## Na2YSbTe4 (P2/m, no. 10)
MS2 results
remark: doubtful: it includes the strain energy of another functional's geometry
formation energy from the elements: -0.9 eV atom⁻¹

## Ru5Ge (P2/m), +2% uniaxial strain along [010], other dimensions held
HSE06 hybrid DFT results
average DOS within approximately ±0.2 eV of the Fermi level: 0.716 states/eV per atom
ΔE vs. the undeformed cell: 7.059 meV/atom
uniaxial stress (+ tensile, − compressive): 8.253 GPa

## Fr2Ag2TiTe4 (C222, no. 21)
DFT (PBEsol) results
B0: 22 GPa

## Rb2PdCdHgCl8 (Cm)
mBEEF results
remark: doubtful: the cell and its end members may not have kept one structure
mixing energy relative to Rb2PdHg2Cl8 and Rb2PdCd2Cl8 in the C2/m structure: 2.717 meV/atom

## RbAsCl4 (C2, no. 5)
r2SCAN meta-GGA results
low-frequency dielectric constant: 9

## Ba2TaMnO6 (Fm-3m, no. 225)
DFT (PBEsol) results
remark: not the ground state
average volume per atom: 13 Å³ per atom

## LaAuCdSb2 (P3m1, no. 156)
PET-MAD-S 1.6 (machine-learned potential) results
lowest zone-center optical phonon frequency (negative if imaginary): 49.31 1/cm

## LaCuBi2 (P4/nmm, no. 129)
r²SCAN+SOC results
remark: doubtful
average DOS within approximately ±0.2 eV of the Fermi level: 0.312 states/eV per atom

## RbBeCl3 (Cmc21), +2.4% uniaxial strain along [001]
r2SCAN meta-GGA results
maximum distance from Rb to its first-shell neighbors: 3.868 angstrom
avg. transverse strain εT: -0.774 %

## Sr2AgP (R-3m)
DFT (PBEsol) results
isotropic shear modulus μ (Hill approximation): 16.31 GPa
Young's modulus (Voigt–Reuss–Hill average): 41.21 GPa
elastic modulus C11: 58.70 GPa
elastic modulus C12: 18.06 GPa
elastic modulus C13: 20.93 GPa

## Zr2CO (R-3m, no. 166), uniaxial strain ∥ [0001]: -1%
OFR2 results
average DOS within approximately ±0.2 eV of the Fermi level: 0.298 states/eV per atom
mean Fermi speed: 6.813 10⁵ m/s
ΔE vs. the undeformed cell: 1.054 meV/atom
uniaxial stress (+ tensile, − compressive): -2.471 GPa

## Ni3Ge (P63/mmc, no. 194), uniaxial strain ∥ [1-100]: -2.4%
PET-OMat-S (machine-learned potential) results
remark: without LO-TO splitting
maximum zone-center phonon frequency (no LO-TO splitting): 302 1/cm

## BaPdInZn2 (I4mm)
DFT (PBEsol) results
remark: without LO-TO splitting
maximum zone-center phonon frequency (no LO-TO splitting): 180 1/cm

## LaLuCo2Si2 (Imma, no. 74), uniaxial strain ∥ [100]: -2.4%
PET-OMat-S (machine-learned potential) results
lowest zone-center optical phonon frequency (negative if imaginary): 88.48 1/cm

## Cr3MnSn2 (P4mm)
HSE06 hybrid DFT results
average DOS within approximately ±0.2 eV of the Fermi level: 0.611 states/eV per atom

## BaPd2Au (R-3m, no. 166)
r2SCAN meta-GGA results
average volume per atom: 25 Å³ per atom

## Sr2AgZn (Amm2, no. 38)
DFT (PBEsol) results
lowest zone-center optical phonon frequency (negative if imaginary): 84.14 1/cm

## Mo4GaC2As (P-6m2)
r2SCAN meta-GGA results
theoretical energy band gap: 0.0 eV

## Ba3B2Hf3O12 (P-62m, no. 189)
r2SCAN meta-GGA results
low-frequency dielectric constant: 20

## TaMo5 (P-3m1, no. 164)
DFT (PBEsol) results
lowest zone-center optical phonon frequency (negative if imaginary): 169.8 1/cm
phonon-limited basal-plane resistivity at room temperature: 4.846 uOhm cm
phonon resistivity ρph parallel to c at room temperature: 4.680 uOhm cm
dimensionless electron–phonon coupling λel-ph: 0.294
conduction-electron mean free path at room temperature: 16.21 nm

## CoPd3 (P4/mmm, no. 123), -1% biaxial strain parallel to (001)
DFT (PBEsol) results
remark: doubtful
mean Fermi speed: 3.678 10⁵ m/s

## NaScAg2Cl6 (R3), +1.5% biaxial strain in the (0001) plane
HSE06 hybrid DFT results
theoretical minimum direct band gap: 4.469 eV

## Cd2AsCl (I-42d)
HSE06 hybrid DFT results
mass density: 4.643 g/cm3
avg. NN distance rNN: 2.630 angstrom
unit-cell parameter a: 6.090 angstrom
unit-cell parameter c: 12.93 angstrom
average Cl-site bond length (4 nearest neighbors): 2.841 angstrom

## Ga4N3P (P3m1, no. 156)
MS1 results
average DOS within approximately ±0.2 eV of the Fermi level: 0.047 states/eV per atom